DFT results

Compound  Symmetry  System  Method  Remark  Result
diamond cubic Si  Fd-3m  As_i defect, most favourable atomic arrangement for each defect charge  r2SCAN  -  transition level above valence band (0/-1) 0.50 eV; pressure coefficient of the transition level's height above the valence band (0/-1) -9 meV/GPa; pressure coefficient of the transition level's depth below the conduction band (0/-1) -9 meV/GPa
polar orthorhombic HfO2  Pca2_1  Gd_Hf defect  HSE06  the host's gap may be too narrow; not checked against measurements; 4f levels left out  transition level above valence band (+1/-1) 0.68 eV; transition level below conduction band (+1/-1) 5.39 eV